Calculated properties

With r2SCANh, we obtain for MnGeCl$_{4}$ (space group #12) a largest local magnetic moment (spin contribution) of 4.604 Bohr magnetons.
Calculations on SrCa$_{5}$Pt$_{3}$Li$_{3}$ (space group #8) with r²SCAN yield a minimum first-shell distance around Li of 2.449 Å and a maximum distance from Li to its first-shell neighbors of 2.482 Å.